Calculations on the reaction Y-O-H* + GaMe3 → Y-O-GaMe2* + CH4 (next cycle's ligand exchange; following O-H* + YCp3 → O-Y(C5H5)2* + CpH and then O-Y(C5H5)2* + H2O → O-Y(C5H5)(OH)* + CpH and then O-Y(C5H5)(OH)* + H2O → O-Y(OH)2* + CpH; the grafted Y is bonded to three O and one OH of the surface) on α-cristobalite SiO2(101) with 4.9 single silanols per nm² (1.63 nm² cell) with transition-state theory on r2SCAN+rVV10 (remark: this method missed its lab check on barriers; a surface group had already gained or lost an atom, unlike in the equation; the starting fragment isn't quite the equation's) yield a log10 of the barrier-crossing rate in s⁻¹ per vacant site from the gas phase at 300 °C and 1 Torr of 1.2, a log10 of the barrier-crossing rate in s⁻¹ per vacant site from the gas phase at 400 °C and 1 Torr of 1.0, a log10 k for the surface reaction of the adsorbed reactant (k in s⁻¹, 100 °C) of -4.0, a log10 k for the surface reaction of the adsorbed reactant (k in s⁻¹, 200 °C) of -0.3, a log10 k for the surface reaction of the adsorbed reactant (k in s⁻¹, 300 °C) of 2.1 and a log10 k for the surface reaction of the adsorbed reactant (k in s⁻¹, 400 °C) of 3.8.

With HSE06 on r2SCAN geometries, we obtain for a Zn atom (with a share of the trapped electrons; neighbours O at 1.97, 2.08 and 2.19 Å; nearest metal Ga at 2.56 Å; 1.3 Å from the defect) at an O vacancy (charge 0; the missing O was bonded to 1 Ga and 2 Zn; nearest metals Zn at 1.3 Å, Ga at 1.6 Å, Ga at 2.8 Å, Zn at 2.9 Å and Zn at 3.4 Å) in amorphous In-Ga-Zn oxide (In:Ga:Zn = 1:3:6) (remark: such values missed their lab check; a learned potential made the glass) an electric quadrupole interaction constant C_Q(⁶⁷Zn) of -23.2 MHz and a quadrupole asymmetry parameter η of 0.59.

Calculations on one impact of a neutral 50 eV Ar atom on hydroxylated monoclinic HfO2(-111), with 2.3 terminal OH, 2.3 bridging OH and 2.3 H2O per nm² (incident along the normal, on a line that passes 1.16 Å from H 0.2 Å above the top and 1.18 Å from O 0.3 Å below the top, slab at 0 K, at the moment of the greatest force on the projectile) with r2SCAN meta-GGA (remark: not checked against measurements; one trajectory, not a mean) yield a potential energy with respect to the substrate at rest and the projectile at infinite separation of 28.17 eV.

With HSE06-D3(BJ)//r2SCAN+rVV10, we obtain for a neutral As atom on N's site in bare AlN(11-20) (1.07 nm² cell) (remark: its k-points omit Γ, so the gap may be too wide) a calculated band gap of the slab model, surface states included, with As in the surface atomic layer of 4.25 eV, an E<sub>HOMO</sub> of the slab with As in the top atomic layer, referenced to the vacuum level of -6.33 eV, an E<sub>LUMO</sub> − E<sub>vac</sub> of the slab with As in the topmost atomic layer of -2.08 eV, a calculated band gap of the slab model including surface states for As located in the second atomic layer of 3.68 eV, a highest occupied level of the slab with As in the second atomic layer, relative to vacuum of -5.64 eV and a bottom of the unoccupied states of the slab with As in the second atomic layer, relative to the vacuum level of -1.96 eV.

Calculations on NH2NH adsorbed on Ir(111) precovered with 1.2 (EtCp) per nm² (1.61 nm² cell) with rev-vdW-DF2 (remark: this method missed its lab check on clean surfaces) yield an energy of formation from NH<sub>3</sub>(g) and H<sub>2</sub>(g) of 0.73 eV.

With transition-state theory on RPBE//r2SCAN+rVV10, we obtain for the etch step (*N)2(*NH)Si(OH) + H2O(g) + H2O(g) → (*N)(*NH)Si(OH)2 + *NH + H2O(g) (H2O breaking the Si-N back bond (to *N), with a second H2O as the proton's relay) on NH<sub>2</sub>/NH-terminated β-Si<sub>3</sub>N<sub>4</sub>(0001) (6.0 NH<sub>2</sub>/nm², 6.0 NH/nm²) (1.50 nm² cell) (remark: r2SCAN+rVV10 missed its lab check on barriers; a lower path may exist) a log₁₀ of the surface reaction rate constant k (s⁻¹) from the adsorbed state at 25 °C of -29.4, a log₁₀ of the surface reaction rate constant k (s⁻¹) from the adsorbed state at 250 °C of -11.8 and a log₁₀ of the surface reaction rate constant k (s⁻¹) from the adsorbed state at 600 °C of -2.5.

With ωB97M-V/SMD//B3LYP-D4, we obtain for the fourth transition state in the aqueous cleavage of the Si-Ge bond of Si(GeH3)(OH)2-GeH3 (a cluster model of SiGe) by HF with HCl (3 further explicit waters, etchant at 1 mol/L, its parts already together, associative path; at this point: 2 H transfers) an intrinsic atomic orbital (IAO) charge on the Si center of 1.60 e and a charge of the departing Ge atom in the intrinsic atomic orbital basis of -0.17 e.

Calculations on an O atom (bonded to 1 Ga and 3 Zn; 2.92 Å from the defect) at an O vacancy (charge 0; the missing O was bonded to 1 Ga and 3 Zn; nearest metals Zn at 1.4 Å, Zn at 1.8 Å, Zn at 1.9 Å, Ga at 3.0 Å and Zn at 3.4 Å) in amorphous Ga-Zn oxide (Ga:Zn = 1:5) with HSE06 on r2SCAN geometries (remark: such values missed their lab check; a learned potential made the glass; includes a lasting rearrangement of the glass) yield a NQCC C_Q for ¹⁷O of -4.45 MHz.

Calculations on a nearest-neighbor In<sub>Zn</sub>–H<sub>i</sub> pair in wurtzite OZn (net spin 1 μB at charge +1 and 0 μB at charge 0, in a metastable form at charge +1) with r2SCAN meta-GGA (remark: one charge is never the lowest (negative U); the pair isn't bound at some charges; such barriers missed their lab check, and real ones can be far lower) yield a classical barrier to electron trapping by the defect in charge state +1, from configuration-coordinate curves of 0.00 eV, a Marcus barrier for electron capture in charge state +1 of 0.01 eV, a classical h⁺ capture barrier (CCD curve crossing, q<sub>initial</sub> = 0) of 0.01 eV and a Marcus activation energy for hole capture by the defect in charge state 0 of 0.02 eV.

Calculations on the aqueous oxidation of the Si-Si bond of Si(NH2)3-SiH3 (a cluster model of silicon-rich nitride) by H2O2 (3 further explicit waters, etchant at 1 mol/L, multistep oxidation) with ωB97M-V/SMD//B3LYP-D4 (remark: this method missed its lab check) yield a gas-phase electronic energy component of the Gibbs free energy of activation at 25 °C of -33.0 kJ/mol, a continuum solvation component of the Gibbs free energy barrier at 25 °C of 16.9 kJ/mol, a vibrational zero-point term in the activation Gibbs energy at T = 25 °C of 10.3 kJ/mol, a thermal enthalpy component of the free energy barrier at 25 °C of -1.8 kJ/mol and an entropic contribution (−TΔS‡) to the Gibbs free energy of activation at 25 °C of 55.8 kJ/mol.

Calculations on interstitial vanadium in zinc-blende Si<sub>0.5</sub>Ge<sub>0.5</sub> (an ordered alloy, charge +1, spin 2, about Td symmetry, nucleus: Si with 4 Ge at 2.40 Å, 6.06 Å from the atom with the most spin, mean of 12 alike) with HSE06 hybrid DFT (remark: the ground state is unsure; a mean over unlike nuclei or directions; the isotropic part lacks core polarization) yield an isotropic ²⁹Si hyperfine parameter A<sub>iso</sub> of -1.77 MHz and an axial component b of the ²⁹Si hyperfine tensor (A∥ = a + 2b) of -0.14 MHz.

Calculations on the surface reaction SiH<sub>3</sub>CH<sub>3</sub>_ad → SiH<sub>2</sub>CH<sub>3</sub>_ad + H_ad on Si-terminated TaSi<sub>2</sub>(10-12) in the presence of 7.9 coadsorbed Br per nm² (1.53 nm² cell) with harmonic transition-state theory on rev-vdW-DF2 (remark: this method missed its lab check on clean surfaces' barriers; the surface itself rearranges; an adsorbed state may be short-lived; the layer has a lower arrangement that the search missed; the layer rearranges into a higher form than its reference, and a lower one may exist; may include a further rebuilding of the surface; only an estimate, as no saddle converged) yield a log₁₀ of the forward rate constant k<sub>f</sub> (s⁻¹) at 200 °C of -1.5, a log₁₀ of the forward rate constant k<sub>f</sub> (s⁻¹) at 300 °C of 0.7 and a log₁₀ of the forward rate constant k<sub>f</sub> (s⁻¹) at 400 °C of 2.3.

With transition-state theory with Eckart tunneling on ωB97M-V//ωB97X-D3(BJ), we obtain for Ta(CH<sub>3</sub>O)<sub>3</sub>F<sub>2</sub> + CH<sub>3</sub>OH → Ta(CH<sub>3</sub>O)<sub>4</sub>F + HF (gas-phase protonolysis) (remark: this method missed its lab check on rates; a lower saddle may exist) a log₁₀ reaction probability per collision (100 °C, high-pressure limit) of -6.7, a log₁₀ reaction probability per collision (200 °C, high-pressure limit) of -6.5, a log₁₀ reaction probability per collision (300 °C, high-pressure limit) of -6.4 and a log₁₀ reaction probability per collision (400 °C, high-pressure limit) of -6.2.

With ωB97X-D3(BJ), we obtain for the transition state of the gas-phase abstraction Sb(N(CH3)2)3 + H → Sb(CH3NCH2)(N(CH3)2)2 + H2 (doublet path) a magnitude of the imaginary wavenumber of 1052 cm^-1, a Hirshfeld charge of the first reactant fragment of 0.07 e and a net spin population on the first reactant fragment of 0.49.

With r2SCAN with HSE06 band edges, we obtain for the Pt<sub>Ce</sub> defect in cubic CeO<sub>2</sub> (remark: spin-orbit coupling matters here, and is left out; less sure for a partly filled d or f shell; r2SCAN misplaces the host's 4f levels; the host's gap may be too narrow) a (2+/3+) charge transition level above the VBM of 1.00 eV, a (2+/3+) charge transition level below the CBM of 2.63 eV, a (0/2+) charge transition level above the VBM of 1.21 eV, a (0/2+) charge transition level below the CBM of 2.42 eV, a (2−/0) charge transition level above the VBM of 2.06 eV and a (2−/0) charge transition level below the CBM of 1.57 eV.

Calculations on diffusion of the pair of substitutional Mo and a vacancy on Ni sites along the Σ3 (111)[1-10] symmetric tilt grain boundary in CsCl-type NiAl with RPBE (remark: not checked against measurements; a lower path may exist) yield an activation energy for migration along [1-10] of 2.67 eV, an activation energy for migration along [11-2] of 2.67 eV, a lowest activation energy for migration along the boundary minus that in the bulk of 0.32 eV and a migration barrier in the easiest direction minus the bulk's, plus the segregation energy of -0.18 eV.